Simulation summary

At the PBE level, Fe$_{3}$CoNi$_{4}$ (Pm) shows a density of electronic states g(E) within roughly 0.4 eV on either side of the Fermi level of 0.956 states/eV per atom, a near-E$_{F}$ spin polarization of -53.31 % and a maximum spin magnetic moment on a single atom of 2.606 μ_B. At the PBEsol level, a neutral O vacancy (5-fold site) in SrRuO3 (Cmcm) (30-atom cell) shows a density of electronic states g(E) within roughly 0.4 eV on either side of the Fermi level of 0.619 states/eV per atom. According to r2SCAN, O$_{\mathrm{N}}$ (next to 3 Nb and 3 V) in TaNbVN$_{3}$ (P3m1) (16.7% O substitution) has a density of electronic states g(E) within roughly 0.4 eV on either side of the Fermi level of 0.227 states/eV per atom, a near-E$_{F}$ spin polarization of 50.97 %, a net spin magnetisation per cell of 0.709 μ_B and a maximum spin magnetic moment on a single atom of 0.677 μ_B. According to r2SCAN, Pb substituting for Hf (site 2 of 2) in Hf2Zr2TiN5 (R3m) (1 in 8) has a density of electronic states g(E) within roughly 0.4 eV on either side of the Fermi level of 0.307 states/eV per atom.